DFT results

Crystal  Symmetry  Theory  Mixing energy relative to PbZrO3 and PbTiO3 in the Amm2 structure [meV per atom]
Pb2ZrTiO6  Imm2  DFT-PBEsol  5.294